formula  symmetry  system  functional  volume [Å³ per atom]
GaAlP2  Cm  +1.2% uniaxial strain along [010]  r²SCAN  20.5